Simulation summary

third transition state in the aqueous cleavage of the Si-H bond of Si(SiH3)2(OH)-H (a cluster model of silicon) by OH⁻, 3 further explicit waters, etchant at 1 mol/L, associative path; at this point: H transfer / ωB97M-V/SMD//B3LYP-D4 / IAO partial charge of the central Si 1.07 e / leaving H atom charge (IAO) -0.46 e
second intermediate in the aqueous cleavage of the Si-As bond of SiF3-AsH2 (a cluster model of arsenic-doped silicon) by OH⁻, 3 further explicit waters, etchant at 1 mol/L, associative path; at this point: with the bond broken and a new group on the center / ωB97M-V/SMD//B3LYP-D4 / IAO partial charge of the central Si 2.11 e / leaving As atom charge (IAO) -0.70 e / Wiberg bond index of the newly formed Si–O bond 0.89
the second intermediate in the aqueous cleavage of the Si-Si bond of Si(OH)3-SiH2SiH3 (a cluster model of silicon) by HF, 3 further explicit waters, etchant at 1 mol/L, associative path; at this point: with the bond broken and a new group on the center / ωB97M-V/SMD//B3LYP-D4 / IAO partial charge of the central Si 2.00 e / leaving Si atom charge (IAO) -0.29 e / Wiberg bond index of the newly formed Si–F bond 0.62
TS3 structure on the aqueous-phase pathway for Si–Ge scission of Si(OH)3-GeH3 (a molecular model of SiGe) by the NH2O⁻ anion, 3 further explicit waters, etchant at 1 mol/L, associative path; at this point: H transfer / ωB97M-V/SMD//B3LYP-D4 / IAO partial charge of the central Si 1.90 e / leaving Ge atom charge (IAO) -0.11 e